| crystal | case | theory | remark | surface-normal component of the infrared intensity per cell [km/mol] |
|---|---|---|---|---|
| β-Si$_{3}$N$_{4}$(0001) covered with NH$_{2}$ (6.0 nm⁻²) and NH (6.0 nm⁻²) | band of the Si-N stretch of NH2 bonded to Si (mixed with the motion of the slab's own bonds; one mode per cell) at the reacting site before the step N-H* + SiH2I2 → N-SiH2I* + HI, computational cell 1.5 nm² in area | r²SCAN+rVV10 | not checked against measurements | 21 |
| Si(001)-(2×1) surface terminated with chlorine except at the reaction site | band of the Si-Cl stretch of Cl bonded to Si (one mode per cell) at the reacting site after the step AsCl3(g) → AsCl2* + Cl* (at the two atoms of one dimer (bare Si and bare Si)), computational cell 2.4 nm² in area | r²SCAN+rVV10 | not checked against measurements; this method's intensities are noisy on Si and Ge, and weak ones by twofold or more; the product may have lower forms | 8.4 |
| alpha-cristobalite SiO$_{2}$ (101) surface carrying 4.9 × 10¹⁴ single silanols/cm² | band of the antisymmetric Mo-Cl stretch of Cl bonded to Mo (the lower in wavenumber of 2 such; one mode per cell) at the reacting site before the step O-MoCl4* + NH3 → O-MoCl3(NH2)* + HCl (earlier: MoCl5 binds at O-H and loses Cl as HCl), computational cell 1.6 nm² in area | rev-vdW-DF2 | not checked against measurements; less sure, as it couples to atoms that were held | 5.8 |